{"formula": "Al/Ni-terminated NiAl(110) with adsorbed AlHCl2", "xc": "rev-vdW-DF2", "closest Al(ads)–Ni(surf) contact [angstrom]": 2.42, "shortest bond between an Al atom of the adsorbate and an Al atom of the surface [angstrom]": 2.83, "closest Cl(ads)–Al(surf) contact [angstrom]": 2.58, "closest H(ads)–Ni(surf) contact [angstrom]": 1.55, "longest Al-Cl bond length in the adsorbate [angstrom]": 2.23, "intra-adsorbate Al–H bond length [angstrom]": 1.88}